Within ensemble Monte Carlo (on r2SCAN's valleys corrected by HSE06, with an input set by hand), tetragonal TlGaP2 in I-42d, tetragonal (bands: hse06, direction: fastest, kelvin: 300, field: 20, length: 50, mass: 0.1) (remark: with an input chosen by hand) is found to have a mean electron velocity over the first 50 nm of travel (E = 20 kV/cm) of 1.77 10⁷ cm/s and a Monte Carlo electron mobility along the field of 2800 cm2/V·s.